DFT results

HSE gives the (10-10) surface of Hf2Co3Ge (P63/mmc) (8.6 Å film) a calculated band gap of 0.00 eV.
GGA-PBEsol gives the (11-20) face of chromium gallium carbide Cr2GaC (R3m) (5.6 Å film) a work function of 4.21 eV.
r²SCAN predicts that HfWNiSi3 (Pm) has a volume of 14.7 Å³/atom.
MEAM (force field) gives the (11-20) face of Co2NiAl intermetallic (R3m) (5.1 Å film) a surface energy of 1.72 J/m2.
HSE predicts that the (110) surface of ZrAgZn2 (Fm-3m) (4.5 Å film) has a density of states within about 0.2 eV of the Fermi level of 0.493 states/eV per atom.
r2SCAN+D3(BJ) predicts that Sn substituting for As in BaZrAs2O8 (P-3) (1 in 6) has a net spin moment of the cell of 1 μB and a largest spin moment on one atom of 0.731 μB.
DFT-LDA predicts that the yttrium scandium arsenide Y4ScAs5 (I4/m) has a density of states within about 0.4 eV of the Fermi level of 0.131 states/eV per atom.
r²SCAN predicts that Co incorporated on the Ir sublattice in YIrZn intermetallic (Cmcm) (1 in 12) has a lattice constant a of 4.121 Å, a lattice constant b of 9.860 Å, a lattice constant c of 5.533 Å, a mean distance from the doped site to its 11 nearest neighbours of 2.847 Å and a change in volume per atom of -0.595 %.
MS1 predicts that Y6Lu2O (Fm-3m) has a formation energy of -0.61 eV/atom.
HSE12 gives a free-standing 2D crystal of InAlS2Se (Cmc2_1) (1 layer) a calculated smallest direct gap of 3.512 eV.
r2SCAN+SOC predicts that Ta incorporated on the Nb sublattice (site 3 of 3) in Nb5Ru6Pt intermetallic (C2/m) (1 in 10) has a density of states within about 0.4 eV of the Fermi level of 0.662 states/eV per atom.
rVV10 predicts that a neutral Se-on-Sb antisite in SbSeCl (P21/m) (24-atom cell, from the pure elements) has a formation energy of 1.77 eV.
TM gives the (100) face of strontium molybdenum nickel phosphide SrMoNiP2 (I-4m2) (7.8 Å film) (remark: doubtful: it includes the strain energy of another functional's geometry) a surface energy of 1.55 J/m2.
r²SCAN gives the (11-20) face of Ga3AlN2P2 (R3m) (5.3 Å film) an electron affinity of 4.44 eV.
r²SCAN predicts that the (100) face of Rh3Pt intermetallic (I4/mmm) (7.6 Å film) has a work function of 5.27 eV.
r²SCAN predicts that the (110) surface of VW3Cr4 (P4/mmm) (4.2 Å film) has a density of states within about 0.2 eV of the Fermi level of 1.362 states/eV per atom.
r²SCAN gives a neutral Au vacancy (next to 3 Al, 3 Au and 3 Ga) in Au3GaAl2 intermetallic (P2_1/m) (24-atom cell) a density of states within about 0.4 eV of the Fermi level of 0.275 states/eV per atom.
rev-vdW-DF2 predicts that a slab cut parallel to the (100) plane of titanium nickel silicide TiNiSi2 (about 11 Å thick (on the ordered crystal's own axes)) has a calculated band gap of 0.00 eV.
HSE predicts that a slab cut parallel to the (001) plane of CoNi2 intermetallic (about 12 Å thick ({111} on the underlying cubic axes), with Fe for the outermost Ni) has a work function of 4.41 eV.
r²SCAN gives the (100) face of Fe7Co intermetallic (I4/mmm) (5.9 Å film) a mean distance to the nearest neighbour of 2.437 Å, a distance between the film's outermost nuclei of 4.103 Å and a shortest distance between two atoms of 2.382 Å.
BEEF-vdW predicts that a neutral N vacancy in tungsten molybdenum nitride W2MoN3 (C2) (36-atom cell) has a density of states within about 0.4 eV of the Fermi level of 0.502 states/eV per atom.
r²SCAN predicts that V2MoRuCN (C2) has a lattice constant a of 5.851 Å, a lattice constant b of 7.743 Å, a lattice constant c of 4.116 Å, a density of 8.134 g/cm³, a mean distance to the nearest neighbour of 2.029 Å and a mean distance from Mo to its 3 nearest neighbours of 2.088 Å.
v2-sregTM predicts that the iridium oxide IrO2 (Pa-3) (remark: doubtful: the average over energy may be far from the value at the Fermi level itself, and can even change the other way) has a density of states within about 0.4 eV of the Fermi level of 0.630 states/eV per atom.
r²SCAN gives a neutral Ti antisite on the Pd site in Ti2PdAl8 intermetallic (P4/mmm) (44-atom cell) a density of states within about 0.4 eV of the Fermi level of 0.471 states/eV per atom.
r²SCAN gives a neutral Zr vacancy (15-fold site) in zirconium nickel tin antimonide Zr10NiSnSb4 (C2) (32-atom cell, from the pure elements) a formation energy of 2.25 eV.
WC predicts that the (100) face of cesium rhodium oxide Cs4RhO4 (I4/m) (12.9 Å film) (remark: not the ground state) has an electron affinity of 0.78 eV.
PET-MAD-S 1.6 (machine-learned potential) predicts that a neutral Tl vacancy in thallium copper fluoride TlCuF3 (I4/mcm) (30-atom cell, from the pure elements) has a formation energy of 2.64 eV.
DFT-LDA gives the barium titanium oxide Ba2Ti13O22 (Cmce) (remark: doubtful: it includes the strain energy of another functional's geometry) a formation energy of -3.35 eV/atom.
GGA-PBEsol gives a neutral Mg vacancy (site 2 of 2) in magnesium aluminum bismuth oxide Mg2AlBiO6 (R3) (40-atom cell) a net spin moment of the cell of 2 μB and a largest spin moment on one atom of 0.294 μB.
BEEF-vdW predicts that the (010) surface of La6SbTe3S2 (C2/m) (13.0 Å film) has a density of states within about 0.2 eV of the Fermi level of 0.794 states/eV per atom.
SevenNet-0 (machine-learned potential) gives InAlBSb3 (Cm) a bulk modulus of 50 GPa.
HSE12s gives AlGe13C2 (Cm) (middle pair) a density of states within about 0.4 eV of the Fermi level of 0.133 states/eV per atom.